DFT-r2SCAN gives Mn$_2$Cu$_3$Ge (No. 194) a G-modulus of 67.2 GPa, an elastic modulus of 170 GPa, a ν of 0.27, a theoretical density of 7.71 g/cm³, a hydrostatic bulk modulus of 122 GPa and a universal elastic anisotropy (A$_U$) of 0.05.